Computed values

DFT-HSE06 predicts that SnGa₄Co₆Ge₃ (space group No. 5) has a calculated VBM–CBM gap of 0.00 eV.
optB88-vdW predicts that Y₈O₃N₃ (space group No. 21) has a calculated VBM–CBM gap of 0.00 eV.